DFT results

- H-Si(111) surface with each top Si atom singly terminated, etch step (*Si)3Si• + CH2F2(g) → (*Si)3SiF + CH2F(g) (the dangling bond taking F from CH2F2), 1.15 nm² surface cell: r²SCAN+rVV10 (remark: its k-points omit Γ, so the gap may be too wide) lowest unoccupied level of the slab (after the step, with any gaseous product gone, relative to vacuum) -3.83 eV